DFT (LDA) predicts that anatase HfO2 has a mean electron mass of 0.58 electron masses.
optB88-vdW gives orthorhombic K4Li2AsP (Amm2, no. 38) (+3% (001) biaxial strain) a volume of 30 Å³ per atom.
DFT (LDA) gives InGaSeTe (R3m) (+3% biaxial strain in the (0001) plane) a lowest optical phonon at the zone centre (negative if imaginary) of 41.15 cm⁻¹.
PW91 gives tetragonal La2MnCoSi2 (P-4m2, no. 115) (-1% (001) biaxial strain) a net moment of 0.2 μB per atom.
DFT (PBEsol) predicts that cubic TiCo2Mn (Fm-3m, no. 225) has a density of 7.713 g/cm³, a mean distance to the nearest neighbour of 2.489 Å, a lattice constant a of 5.749 Å and a mean distance from the Mn site to its 8 nearest neighbours of 2.489 Å.
MACE-MPA-0 (machine-learned potential) gives orthorhombic Fe2CoPt (Pmm2, no. 25) (+0.8% (001) biaxial strain) a volume of 13 Å³ per atom.
DFT (PBE) predicts that cubic FeAl (Pm-3m, no. 221) (+1.2% (001) biaxial strain) has a density of 5.729 g/cm³, a mean distance to the nearest neighbour of 2.499 Å, a shortest distance from Al to its first shell of neighbours of 2.499 Å, a longest distance from Al to its first shell of neighbours of 2.499 Å and a strain normal to the (001) plane of -1.235 %. When unstrained FeAl (Pm-3m) is measured, the density is 5.56 g/cm³.
DFT (PBEsol) gives monoclinic Ti3Cr2N5 (C2/m, no. 12) (+0.8% (010) biaxial strain) a density of states within about 0.2 eV of the Fermi level of 0.404 states/eV per atom, a spin polarisation near the Fermi level of -9.25 %, a largest spin moment on one atom of 1.869 μB, an energy relative to the unstrained cell of 2.141 meV/atom and a mean in-plane stress, positive in tension of 4.974 GPa.